First-principles data

When the reaction O-[C2H6ClSi]* + HfCl4 → O-HfCl3* + [C2H6ClSi]Cl at a full inhibitor layer of dichlorodimethylsilane (bound by SiMe2Cl2 + H* → SiC2H6Cl* + HCl; 3.3 per nm²), less one molecule per cell, on amorphous HfO2 with 6.7 OH/nm² (1.19 nm² surface unit cell) is calculated with optB88-vdW//r2SCAN+rVV10 (remark: not checked against measurements; an unconfirmed saddle; one patch of a glass that a learned potential made), the ΔETS (vs. separated reactants) is 0.58 eV and the ETS − EIS, with the adsorbed state as initial state (IS) is 1.68 eV.